Compound & Case & Theory & Work function [eV] \\
\hline
TaS$_{2}$ & 2D sheet, parallel-stacked bilayer, S on top of Ta & rev-vdW-DF2 & 6.1 \\